First-principles data

[PBEsol] Mn₂InCr₃Se₈ in R-3m, no. 166: volume per atom = 21 Å3/atom